According to PBE+D3(BJ), Cl1 H2 Li2 P1 (space group Pm) has an average distance from the Li site to its first coordination shell of 2.302 Å.